Simulation summary

| crystal | space group | case | functional | result |
|---|---|---|---|---|
| orthorhombic ordered TiSi0.5Ge1.5 | C222 | - | PBEsol | mean atomic volume 15.1 Å^3/atom |
| Ta3NiC4 | Immm | - | PBE | DOS within ~0.2 eV of EF 0.405 states/eV per atom |
| BiInSTe2 | - | nanosheet | PET-OMAD-S (machine-learned potential) | lowest zone-center optical phonon frequency (negative if imaginary) 27.34 cm^-1 |
| 1:2 ordered perovskite Ba3MgNb2O9 | - | at 7.5 gigapascals | HSE06@PBE | calculated minimum direct band gap 4.936 eV |
| monoclinic HfS2Se2Sn | Pm | - | PBE+D3(BJ) | mean atomic volume 23.8 Å^3/atom |
| hexagonal NiRu5 | P-6m2 | - | SevenNet-0 (machine-learned potential) | formation enthalpy 0.07 eV/atom |
| monoclinic FOV | P2_1 | - | PBE+U | lattice parameter a 4.717 Å; lattice parameter b 4.725 Å; c-axis lattice parameter 9.393 Å; conventional unit-cell parameter β 90.10 deg |
| S2Se4Sn3 | - | nanosheet, -1% in-plane uniaxial strain perpendicular to the shortest lattice vector | PBEsol | hole conductivity effective mass (directional harmonic mean) 0.377 m0; energy relative to the unstrained structure 0.935 meV per atom; 2D uniaxial stress σ (positive in tension) -0.666 N/m |